DFT results

compound	symmetry	functional	remark	result	measured
tetragonal Cs2TeCl4Br2	I4/mmm	WC	-	elastic constant C13 8.76 GPa; elastic constant C33 18.71 GPa; elastic constant C44 8.48 GPa; Poisson's ratio (Hill average) 0.251; longitudinal speed of sound in a polycrystal 2.368 km/s; transverse speed of sound in a polycrystal 1.365 km/s	-
rhombohedral ordered ZrAs0.5P0.5	R3m	DFT (PBEsol)	-	elastic constant C13 103.5 GPa; elastic constant C33 238.1 GPa; elastic constant C44 119.0 GPa; Drude plasma energy (mean over directions) 1.636 eV; Drude plasma energy (in the basal plane) 1.823 eV; resistivity times mean free path, ρλ (mean over directions) 63.68 10⁻¹⁶ Ω m²	-
tetragonal Y3Fe2Hg	P4/mmm	DFT (r2SCAN)	not the ground state; doubtful: it relaxed to a cell whose proportions differ from the given one's by over 8%	elastic constant C13 43.48 GPa; elastic constant C33 111.1 GPa; elastic constant C44 30.88 GPa; largest spin moment on one atom 2.805 μB; Poisson's ratio (Hill average) 0.296; longitudinal speed of sound in a polycrystal 3.870 km/s	-
CsCu3SSe	P3m1	DFT (PBEsol)	-	elastic constant C13 14.18 GPa; elastic constant C33 20.48 GPa; elastic constant C44 15.46 GPa; Poisson's ratio (Hill average) 0.282; longitudinal speed of sound in a polycrystal 2.692 km/s; transverse speed of sound in a polycrystal 1.483 km/s	-
hexagonal NaTaO2	P63/mmc	DFT (LDA)	-	elastic constant C13 68.21 GPa; elastic constant C33 276.3 GPa; elastic constant C44 90.57 GPa; Poisson's ratio (Hill average) 0.221; longitudinal speed of sound in a polycrystal 6.063 km/s; transverse speed of sound in a polycrystal 3.627 km/s	-
tetragonal NaBeP	P4/nmm	DFT (LDA)	-	elastic constant C13 28.58 GPa; elastic constant C33 86.83 GPa; elastic constant C44 38.72 GPa; Poisson's ratio (Hill average) 0.219; longitudinal speed of sound in a polycrystal 6.989 km/s; transverse speed of sound in a polycrystal 4.194 km/s	-
tetragonal Hf3Pd	P4/mmm	DFT (PBEsol)	-	elastic constant C13 119.6 GPa; elastic constant C33 147.5 GPa; elastic constant C44 85.60 GPa; Drude plasma energy (mean over directions) 4.087 eV; Drude plasma energy (in the basal plane) 4.200 eV; Drude plasma energy (along c) 3.851 eV	-
LiNbO3-type MgTiO3	R3c	N12	-	elastic constant C13 93.76 GPa; elastic constant C33 267.8 GPa; elastic constant C44 69.22 GPa; Poisson's ratio (Hill average) 0.290; longitudinal speed of sound in a polycrystal 8.387 km/s; transverse speed of sound in a polycrystal 4.558 km/s	MgTiO3 (ilmenite structure, R-3): longitudinal speed of sound = 8.38 km/s (polycrystal), transverse speed of sound = 4.49 km/s (polycrystal)
hexagonal Li3Sr3P2Sb	P-62m	vdW-DF2	-	elastic constant C13 19.67 GPa; elastic constant C33 88.41 GPa; elastic constant C44 31.98 GPa; Poisson's ratio (Hill average) 0.223; longitudinal speed of sound in a polycrystal 4.559 km/s; transverse speed of sound in a polycrystal 2.722 km/s	-
tetragonal HfRh2Pt	P4/mmm	hybrid DFT (HSE06)	-	elastic constant C13 178.8 GPa; elastic constant C33 394.3 GPa; elastic constant C44 174.4 GPa; Poisson's ratio (Hill average) 0.257; longitudinal speed of sound in a polycrystal 5.290 km/s; transverse speed of sound in a polycrystal 3.023 km/s	-
tetragonal PtNi2Pb	I-4m2	DFT (PBEsol)	-	elastic constant C13 159.5 GPa; elastic constant C33 239.5 GPa; elastic constant C44 38.02 GPa; Poisson's ratio (Hill average) 0.398; longitudinal speed of sound in a polycrystal 3.963 km/s; transverse speed of sound in a polycrystal 1.633 km/s	-
tetragonal VGaRu2	P4/mmm	hybrid DFT (HSE06)	-	elastic constant C13 175.0 GPa; elastic constant C33 462.7 GPa; elastic constant C44 146.4 GPa; Poisson's ratio (Hill average) 0.277; longitudinal speed of sound in a polycrystal 6.694 km/s; transverse speed of sound in a polycrystal 3.716 km/s	-